Calculated properties

crystal, system, functional, remark, stable charge with the Fermi level at the VBM of In0.5Ga0.5As [e], stable charge with the Fermi level at the CBM of In0.5Ga0.5As [e]
Al₂O₃/In₀.₅Ga₀.₅As(110) with Ga_As near the interface, "0.7 Å into the In0.5Ga0.5As from interface 1, the upper (110) face of In0.5Ga0.5As against Al2O3, at a site bonded to 1 Al + 2 Ga + 1 In", HISS, one site in one model; shallow levels aren't counted; includes a wider rearrangement of the stack, 2, 0.00